Computed values

According to r²SCAN, Ti₈ON₇ (Fm3̄m) has a magnetic moment per atom of 0.00 Bohr magnetons per atom.
According to r²SCAN, Ba₄Sr₅Mn₈GeO₂₇ (R3̄m) has a magnetic moment per atom of 0.00 Bohr magnetons per atom.
At the r2SCAN+rVV10 level, TlTaO₃ (P4mm) shows a magnetic moment per atom of 0.00 Bohr magnetons per atom.
At the r2SCAN+rVV10 level, BiScSnO₆ (P2/c) shows a magnetic moment per atom of 0.00 Bohr magnetons per atom.
According to r2SCAN+rVV10, Sr₂MgO₂Br₂ (I4/mmm) has a magnetic moment per atom of 0.00 Bohr magnetons per atom.
According to r2SCAN+rVV10, Si₂C₂O₃F₆ (P321) has a magnetic moment per atom of 0.00 Bohr magnetons per atom.
According to HSE06, Y₂HfO₅ (C2/c) has a magnetic moment per atom of 0.00 Bohr magnetons per atom.
At the r²SCAN level, Ca₃PbS₄ (C2/m) shows a magnetic moment per atom of 0.00 Bohr magnetons per atom.
According to r2SCANh, Ag₁₆InB₁₅O₃₂ (P1) has a magnetic moment per atom of 0.00 Bohr magnetons per atom.
According to r2SCAN+rVV10, Cu₄Ga₃AlTe₈ (P4̄) has a magnetic moment per atom of 0.00 Bohr magnetons per atom.
According to r²SCAN, TaNb₂C₃ (I4/mmm) has a magnetic moment per atom of 0.00 Bohr magnetons per atom.
At the r²SCAN level, SrZrN2 (P4/nmm) shows a magnetic moment per atom of 0.00 Bohr magnetons per atom.
At the HSE06 level, MoGa2 (Cmcm) shows a magnetic moment per atom of 0.00 Bohr magnetons per atom.
At the PBEsol level, Zr₂ON₂ (Pnma) shows a magnetic moment per atom of 0.00 Bohr magnetons per atom.
At the r²SCAN level, Pd₈Zr₃₃N₃₀ (I4/mmm) shows a magnetic moment per atom of 0.00 Bohr magnetons per atom.
At the r²SCAN level, Na₂GeO₃ (Cc) shows a magnetic moment per atom of 0.00 Bohr magnetons per atom.
According to r²SCAN, Mg₇Si₆PoF₄₂ (R3̄) has a magnetic moment per atom of 0.00 Bohr magnetons per atom.
At the HSE06 level, K₆Ta₄O₁₃ (P4/mmm) shows a magnetic moment per atom of 0.00 Bohr magnetons per atom.
At the r2SCAN+rVV10 level, V2Mn3As3 (P63/mcm) shows a magnetic moment per atom of 1.14 Bohr magnetons per atom.
At the r2SCAN+U level, KCuO₂ (Pnma) shows a magnetic moment per atom of 0.00 Bohr magnetons per atom.
According to r²SCAN, WOs₃B₆ (P6̄m2) has a magnetic moment per atom of 0.00 Bohr magnetons per atom.
According to r²SCAN, YCo (Pnma) has a magnetic moment per atom of 0.00 Bohr magnetons per atom. Experiment gives YCo (amorphous) a saturation moment per atom of 0.3 μB (film, 4.2 K).
At the r2SCAN+rVV10 level, CuIn5Te8 (P-42m) shows a magnetic moment per atom of 0.00 Bohr magnetons per atom.
According to r2SCAN+U+rVV10, Cu₇O₈ (C2/m) has a magnetic moment per atom of 0.00 Bohr magnetons per atom.
According to r²SCAN, Zn₂Sc₂O₅ (R3m) has a magnetic moment per atom of 0.00 Bohr magnetons per atom.
According to r2SCAN+rVV10, KAgZrTe₂S (P2₁/m) has a magnetic moment per atom of 0.00 Bohr magnetons per atom.
At the r²SCAN level, CsLuSc2Zr2N6 (P-3m1) shows a magnetic moment per atom of 0.00 Bohr magnetons per atom.
According to r²SCAN, NiPt4Sb4 (P63/mmc) has a magnetic moment per atom of 0.00 Bohr magnetons per atom.
According to r2SCAN+U+rVV10, Mn7(As3O6)2(OH)8 (R-3) (remark: the magnetic order is undecided) has a magnetic moment per atom of 0.12 Bohr magnetons per atom.
According to r2SCAN+rVV10, CsRh₄Ge₃ (P4/mmm) has a magnetic moment per atom of 0.00 Bohr magnetons per atom.
At the r2SCAN+rVV10 level, SrBe4SnO7 (P63mc) shows a magnetic moment per atom of 0.00 Bohr magnetons per atom.
According to r²SCAN, CsAgPaSbSe₂ (Cmcm) has a magnetic moment per atom of 0.00 Bohr magnetons per atom.